Computed values

crystal; symmetry; case; theory; result
UBi2O6; P-3m1, No. 164; (0001) plane strained biaxially by +1.5%; PBEsol+SOC; "total energy per atom referenced to zero strain 4.558 meV atom⁻¹; average of the two in-plane principal stresses (tension taken as positive) 3.479 GPa"
YSc2GaC; P4/mmm; -; DFT-HSE06; "mean density of states in a window of roughly ±0.2 eV centred on EF 0.092 states/eV per atom; G_Hill 86.67 GPa; modulus of elasticity (Hill average) 201.6 GPa; C11 226.2 GPa; C12 48.74 GPa; C13 29.16 GPa"
Co2NiGe; P4/mmm, No. 123; -; DFT-r2SCAN; heat of formation -0.04 eV/atom
Sc2GeS4; Fd-3m, No. 227; -; DFT-r2SCAN; K0 63 GPa
PdNiInSn; P4mm, No. 99; ε_[001] = -1.2%, uniaxial; SCAN; computed energy band gap 0.00 eV
Sr2DyBiO6; Fm-3m, No. 225; under 4 GPa pressure; rMS-RPBEl; "mean density of states in a window of roughly ±0.2 eV centred on EF 0.343 states/eV per atom; spin polarization near the Fermi level -99.16 %; maximum spin magnetic moment on a single atom 4.851 μ_B"
Mn3Al3SiGe2; Aem2; -; DFT-PBEsol; electron band mass 0.95 mₑ
RuFe2AlC; P4/mmm, No. 123; -; DFT-HSE06; "mean density of states in a window of roughly ±0.2 eV centred on EF 0.230 states/eV per atom; spin polarization near the Fermi level 12.32 %; maximum spin magnetic moment on a single atom 2.507 μ_B"